Computed values

At the r2SCAN+rVV10 level, the reaction H* + H* → H2(g) (recombinative desorption) at neighbouring atoms of two dimers in one row (Si-H and Si-H) on H-covered Si(001)-2×1, strained by +3.0% in its plane (surface cell area 2.51 nm²) shows a TS distance between the two H atoms that become bonded of 0.83 Å, a R(Si-H) in the transition-state geometry, shorter of the two bonds broken of 2.19 Å, a TS bond length of the longer of the two Si–H bonds that are cleaved of 2.19 Å and a lower bound on the imaginary frequency of the transition state of 451 cm^-1.